Simulation summary

crystal & space group & system & theory & remark & result \\
\hline
tetragonal CdAgPt$_{2}$In$_{2}$ & P-4m2, tetragonal & - & BEEF-vdW & - & formation energy -0.25 eV/atom \\
monoclinic Cd$_{2}$ZnSe$_{3}$ & Cc, monoclinic & - & HSE & - & formation energy -0.80 eV/atom \\
tetragonal ordered AlAs$_{0.25}$Sb$_{0.75}$ & P-4m2, tetragonal & +1% uniaxial strain along [100] & GGA-PBEsol & - & volume 27.8 Å³/atom \\
tetragonal TaAgZn$_{2}$ & P4mm, tetragonal & - & HSE & without LO-TO splitting & highest zone-center phonon 199 cm-1 \\
rhombohedral Ti$_{3}$Si$_{4}$C$_{7}$ & R3m, rhombohedral & +2% biaxial strain in the (10-10) plane, other dimensions held & r²SCAN & - & lowest optical phonon at the zone centre (negative if imaginary) 55.79 cm⁻¹; mean electronic relative permittivity 11.12; long-wavelength refractive index (mean over directions) 3.335 \\
cubic ScPdBi & F-43m, cubic & on the lattice of LaPdBi & MS-B86bl & - & calculated band gap 0.00 eV \\
tetragonal YZrPt & P4/nmm, tetragonal & - & LDA & - & formation energy -0.80 eV/atom \\
tetragonal Na$_{2}$LiAsSe$_{4}$ & I-4, tetragonal & - & LDA & without LO-TO splitting & highest zone-center phonon 395 cm-1 \\